First-principles data

Within HSE06 on r2SCAN geometries, an O atom (bonded to 3 In and 1 Ga; 2.98 Å from the defect) at an O vacancy (charge +2; the missing O was bonded to 3 In and 1 Ga; nearest metals In at 2.2 Å, In at 2.4 Å, Ga at 2.6 Å, In at 2.8 Å and In at 3.8 Å) in amorphous In-Ga-Zn-O (In:Ga:Zn = 4:1:1) (remark: such values missed their lab check; a learned potential made the glass) is found to have a quadrupole coupling C_Q of ¹⁷O of 2.35 MHz.